Calculated properties

clean m-ZrO2(-111), surface Zr atom (bonded to 7 O, and to F of the adsorbate; 1.4 Å below the adsorbate-free surface's top heavy atom) beside reacted hexafluorobutadiene (split into C4F4 (on O and Zr) and 2 × F (on Zr)), coverage 0.75 per nm²; PBEsol ΔSCF on r2SCAN+rVV10 geometries (remark: its lab check passed, but had no case like this; other products may be lower; less sure for a transition metal in a compound); EB(Zr 3d5/2) − EB(substrate Zr 3d5/2): -0.13 eV